DFT results

Calculations on Sn on Ga's site in zinc-blende GaSb [F-43m] with HSE06 yield a minimum Sn–Sb interatomic distance in charge state +1 of 2.78 Å and a tin displacement from the lattice site in the +1 charge state of 0.04 Å.
With DD-RSH-CAM, we obtain for a Sn substitutional on Te (Sn$_\text{Te}$) in alpha-Sb$_2$Te$_3$ (6c site, 3-fold coordinated by antimony, average site–Sb distance 3.00 Å) a minimum Sn–Sb interatomic distance in charge state -2 of 2.98 Å and a tin displacement from the lattice site in the -2 charge state of 0.50 Å.